amorphous InGaZnO4 with a low mass density of 5.24 g cm⁻³, O atom (neighbours Ga at 1.83 Å (which has 4 O), Zn at 1.90 Å (3 O), In at 2.07 Å (6 O); 2.95 Å from the defect) at an O vacancy holding one H (charge -1; as H on metal; the missing O was bonded to 2 Ga and 2 Zn; nearest metals Ga at 1.8 Å, Zn at 2.5 Å, Ga at 2.9 Å, In at 3.3 Å and Zn at 3.5 Å); r²SCAN (remark: such values missed their lab check; a learned potential made the glass; it may ionize in a larger cell; metals trap two of the electrons, and in HSE06 such forms are almost never as stable as charge +1; includes a lasting rearrangement of the glass); ¹⁷O quadrupole coupling constant (C_Q): 4.15 MHz; EFG tensor asymmetry: 0.47